DFT results

| compound | symmetry | case | method | remark | conduction band minimum below the vacuum level [eV] | measured |
|---|---|---|---|---|---|---|
| zincblende InSb(110) surface | - | 6.9 Å thick film | DFT (PBEsol) | - | 4.5 | electron affinity 4.59 eV (single crystal, (110) face, photoelectric threshold minus gap) |
| Sb$_2$Te$_3$ | R$\bar{3}$m | free-standing 2D crystal, 2 ML | PBEsol+D3(BJ) | - | 4.1 | - |
| 3R-WS$_2$ | - | free-standing 2D crystal, 2 ML | HSE06 hybrid DFT | doubtful | 3.6 | - |
| Al4P2AsSb | R3m | (11-20) surface, 10.1 Å film | PBEsol+D3(BJ) | - | 4.5 | - |
| Cd$_2$SSe(11$\bar{2}$0) surface | R3m | 4.3 Å thick film | HSE06 hybrid DFT | - | 3.5 | - |
| In$_4$AlAs$_5$(010) surface | Cm | 6.5 Å thick film | HSE06 hybrid DFT | - | 4.3 | - |
| AlBN2 | - | (11-20) film, about 9 Å thick ({110} on the underlying cubic axes), with Sb for the outermost N | PBE+D3(BJ) | - | 3.6 | - |
| SSb₂SeTe | No. 6 | 2D sheet, 1 monolayer | r2SCAN+D3(BJ) | doubtful | 4.3 | - |
| BiSbTe$_3$ | R3m | free-standing 2D crystal, 2 ML | r2SCAN meta-GGA | doubtful | 4.2 | - |
| zinc-blende MgSe | F-43m | (110) surface, 10.5 Å film | PBE+D3(BJ) | - | 3.5 | - |
| ZnAs | Pbca | (001) surface, 3.8 Å film | r2SCAN meta-GGA | - | 3.6 | - |
| alpha-V2O5 | Pmmn | (010) surface, 5.8 Å film | PBE+U | - | 4.6 | V2O5 (Pmmn): electron affinity 6.46 eV |
| Al$_5$PAs$_3$Sb(010) surface | Cm | 4.1 Å thick film | HSE06@PBE | - | 3.4 | - |
| W$_2$S$_3$Se | Cm | free-standing 2D crystal, number of layers: 1 | DFT-LDA | doubtful | 3.8 | - |
| SnGeSTe(11$\bar{2}$0) surface | R3m | 4.1 Å thick film | DFT (PBEsol) | - | 3.9 | - |
| In3As2Sb | P3m1 | (11-20) surface, 6.6 Å film | DFT (PBEsol) | - | 4.5 | - |
| Y2O3 | R-3c | (0001) surface, 12.7 Å film | DFT (PBEsol) | - | 1.1 | Y2O3 (Ia-3): electron affinity 1.84 eV |
| SnF$_2$(001) surface | P4$_1$2$_1$2 | 10.6 Å thick film | DFT-LDA | - | 3.0 | - |
| hexagonal ZnS(11$\bar{2}$0) surface | - | 3.8 Å thick film | DFT (PBE) | - | 3.2 | ZnS (cubic, F-43m): electron affinity 3.9 eV (298 K) |
| Al$_3$P$_2$As(11$\bar{2}$0) surface | P3m1 | 5.9 Å thick film | HSE06 hybrid DFT | - | 5.0 | - |
| SnBiInTe$_4$ | R3m | free-standing 2D crystal, 2 ML | r2SCAN meta-GGA | doubtful | 4.5 | - |
| rock-salt SrO | Fm-3m | (110) surface, 5.4 Å film | DFT-LDA | - | 2.2 | SrO (Fm-3m): electron affinity 1 eV |
| SiC | P$\bar{6}$m2 | free-standing 2D crystal, 3 ML | rev-vdW-DF2 | - | 3.1 | SiC (4H, P63mc): electron affinity 3.1 eV |
| ZnGeN$_2$(11$\bar{2}$0) surface | R3m | 9.7 Å thick film | DFT (PBE) | - | 5.1 | - |